Computed values

[HSE06] near-interface Si dangling bond with three O neighbours in SiO2/Si(001) (model 3), 3.6 Å into the amorphous SiO2 from interface 2, total charge 0, reaction: Si• + H2O → Si-OH + H (remark: one path at one site in one model; the bonds that change differ from those named; the products have a lower arrangement; not checked against measurements): energy of the final state relative to the neutral dangling bond alone and H2O in the gas = -0.55 eV